We ran r2SCAN+rVV10 on an antiparallel bilayer of MoSe2 on WSe2 in AbA BaB stacking (sites lettered from the bottom, anions in capitals, strained to a common lattice, in an applied vertical field D/ε0, positive upward, atoms held fixed) (remark: not checked against measurements) and found that its out-of-plane electronic sheet polarizability divided by ε_0 (slope of the potential step as a function of field) is 11.10 Å.